According to r²SCAN molecular dynamics, the recoil ejection of Ni from the surface of bare NiSi(010), in the setting Pnma, whose b is the shortest axis (kick along the outward normal to the Ni atom, which has 3 Ni-Ni and 4 Ni-Si bonds to the surface and lies 0.03 Å below the highest atom, 1.13 nm² cell at 0 K) (remark: not checked against measurements) has an estimated outward kinetic energy of the ejected Ni atom after a recoil of 7.637 eV of 0.02 eV and an estimated outward kinetic energy of the ejected Ni atom after a recoil of 8.638 eV of 1.52 eV.